Simulation summary

MgZn$_5$STe$_4$Se (space group Pm) by B1WC (remark: doubtful: it includes the strain energy of another functional's geometry) => E$_{mix}$ (ref. MgZn$_5$SSe$_5$ and MgZn$_5$STe$_5$, both Pm) 16.70 meV/atom